Crystal  Space group  Case  Functional  Remark  Result
D03 Mg3La  -  -  DFT-PBE  without LO-TO splitting  highest zone-center phonon frequency 223 cm-1
cubic zirconium dialuminide  Fd-3m  -  PET-MAD-S 1.6 (machine-learned potential)  -  shear modulus (Hill average) 99.18 GPa; Young's modulus (Hill average) 229.2 GPa; elastic constant C11 256.9 GPa; elastic constant C12 37.89 GPa; elastic constant C44 92.84 GPa; Poisson's ratio (Hill average) 0.155
rhombohedral scandium sesquioxide  R-3c  -  DFT-PBE  doubtful  hole mass (harmonic mean over directions) 1.408 m_e
orthorhombic TiW3N2  Imm2  -  AM05  -  formation energy -0.70 eV/atom
In4Ga2Sb3As3  Cm  -  PET-OMAD-S (machine-learned potential)  without LO-TO splitting  highest zone-center phonon frequency 220 cm-1
Cs2LiBiCl6  P4/mmm  -  DFT-PBE  -  hole mass (harmonic mean over directions) 2.348 m_e
hexagonal WMo2ReS8  P-6m2  under uniaxial strain of +1% in the [11-20] direction  PBE+D3(BJ)  -  volume 17.3 Å³/atom
trigonal carborundum  P3m1  under biaxial strain of +3% in the (10-10) plane, other dimensions fixed  EDIP (force field)  -  energy relative to the unstrained cell 32.00 meV/atom; mean in-plane stress, positive in tension 15.88 GPa